| Compound | Space group | Case | Functional | Result |
|---|---|---|---|---|
| AsVSe4 | P-6m2 | - | LDA | net magnetic moment μ 0.13 μ_B/atom |
| Al3NPSb | Cm | under uniaxial strain of +1% in the [100] direction | PBEsol | electronic DOS in a window of about ±0.2 eV centered on the Fermi energy 0.180 states/eV per atom; E(ε) − E(0) 0.787 meV per atom; longitudinal stress in uniaxial tension (+) or compression (−) 1.366 GPa |
| ZrNbC2 | P-6m2 | - | r2SCAN | electronic DOS in a window of about ±0.2 eV centered on the Fermi energy 0.590 states/eV per atom; Fermi-surface average of v_F 3.230 10⁵ m/s |
| cubic double perovskite Sr2CdWO6 | Fm-3m | 2 GPa | PBE | average volume per atom 14.1 Å3/atom |
| Cu2PdSn | P2_1/m | (001) biaxial strain, ε = +1% | PET-OMAD-S (machine-learned potential) | average volume per atom 14.6 Å3/atom |
| HfTiGe2Si2 | F222 | (001) biaxial strain, ε = -1.2% | PBE | longest Hf–neighbour distance in the first coordination sphere 2.881 Å; strain component in the direction normal to (001) 0.501 % |
| Hf2TiC2N | I4mm | - | PET-MAD-S 1.6 (machine-learned potential) | ΔE_f -1.41 eV/atom |
| TiPb2S6 | P-3m1 | (0001) biaxial strain, ε = -1.5% | PBE+D3(BJ) | E(ε) − E(0) 3.908 meV per atom; direction-averaged in-plane stress σ_ip (positive for tension) -1.924 GPa |